Simulation summary

Task: estimate the DFT-HSE06 result for NaLiCoSnO4 in No. 10.
Answer: highest zone-center phonon frequency of the computed cell 576.2 cm^-1 and largest local magnetic moment (spin contribution) 2.683 Bohr magnetons

Q: What does DFT-r2SCAN give for Co4Ni4AsP3 in I4mm?
A: The highest zone-center phonon frequency of the computed cell is 472.7 cm^-1 and the energy relative to the composition-weighted average of CoNiP and CoNiAs in their P4/nmm forms is 8.316 meV/atom.

Task: estimate the PET-OMat-S (machine-learned potential) result for BaYZnAg3 in No. 9.
Answer: highest zone-center phonon frequency of the computed cell 156.8 cm^-1

Task: estimate the DFT-PBEsol result for Y4Te3Se3S in No. 5.
Answer: highest zone-center phonon frequency of the computed cell 272.4 cm^-1